Simulation summary

We ran GGA-PBEsol on rhombohedral Hg₂Cd₃Te₅ in R3m and found that its atomic volume is 34.3 Å³/atom.
When tetragonal ErNaO₂ in I4₁/amd is calculated with SevenNet-l3i5 (machine-learned potential) (remark: without LO-TO splitting), the maximum zone-center phonon frequency (no LO-TO splitting) is 413 cm^-1.
When orthorhombic Al₃NP₂ in Imm2 is calculated with PET-OMAD-S (machine-learned potential) (remark: without LO-TO splitting), the maximum zone-center phonon frequency (no LO-TO splitting) is 649 cm^-1.
We ran MACE-MPA-0 (machine-learned potential) on orthorhombic Ag₃PS₄ in Pmn2₁ and found that its lowest ω_opt(Γ) (< 0 if imaginary) is 22.45 cm^-1.
We ran HSE06 on WC-type WN (+1.5% shear, axes [0001] and [11̄00]) and found that its calculated E_gap is 0.00 eV.
When tetragonal Mn₃Ba₂As₂O₂ in I4̄m2 is calculated with PBEsol+U+SOC, the near-Fermi-level density of states (DOS, window half-width ≈ 0.2 eV) is 0.075 states/eV per atom, the largest local spin magnetic moment μ_spin is 4.565 μ_B and the largest absolute orbital contribution to an atom's magnetic moment is 0.010 μ_B.
When orthorhombic NbAlO₄ in Cmmm (uniaxially strained by -3% along [100]) is calculated with SCAN+rVV10, the atomic volume is 10.0 Å³/atom.
We ran vdW-DF2 on orthorhombic Ni₂Ti₂Si in Immm (remark: doubtful: it includes the strain energy of another functional's geometry) and found that its formation enthalpy is -0.38 eV atom⁻¹.
When rhombohedral CdPdInBa in R3m is calculated with HSEsol, the near-Fermi-level density of states (DOS, window half-width ≈ 0.2 eV) is 0.531 states/eV per atom, the mean carrier speed at the Fermi energy is 5.384 10⁵ m/s, the GH is 20.03 GPa, the modulus of elasticity (Hill average) is 52.27 GPa, the second-order elastic constant C11 is 95.35 GPa and the second-order elastic constant C12 is 51.91 GPa.
When hexagonal AgF₃ in P6₃22 is calculated with HISS, the calculated E_gap is 0.00 eV.
When orthorhombic Mg₅SSe₄ in Immm is calculated with GGA-PBEsol, the incompressibility is 68 GPa.
We ran GGA-PBEsol on tetragonal AuAg₂ in I4/mmm (+2% (001) biaxial strain) and found that its calculated E_gap is 0.00 eV.
When cubic RuBa₂H₆ in Fm3̄m is calculated with PET-OMAD-S (machine-learned potential), the incompressibility is 42 GPa.
We ran HSE06 on Fr2PI5 in I4mm and found that its Γ-point frequency of the computational cell's topmost phonon branch is 336.1 cm^-1.
When rhombohedral Hg₇Se₄Te₃ in R3m is calculated with MACE-MPA-0 (machine-learned potential) (remark: without LO-TO splitting), the maximum zone-center phonon frequency (no LO-TO splitting) is 112 cm^-1.
We ran HSE06 on monoclinic Au₂Rb₅CsBr₄ in C2/m (-1.5% biaxial strain in (001), no Poisson relaxation) and found that its calculated minimum direct band gap is 3.754 eV.